When Ta randomly substituted for Al in CuAl2 (space group I4/mcm, #140) (defect-to-lattice-site ratio 11.9:100, corresponding to 18% of the aluminum positions) is calculated with GGA-PBEsol, the typical distance from Ta to the nearest Ta is 2.87 Å, the typical distance from Ta to the nearest Cu is 2.65 Å, the typical distance from Ta to the nearest Al is 2.71 Å, the typical distance from Cu to the nearest Cu is 2.38 Å, the typical distance from Cu to the nearest Al is 2.47 Å and the typical distance from Al to the nearest Al is 2.72 Å.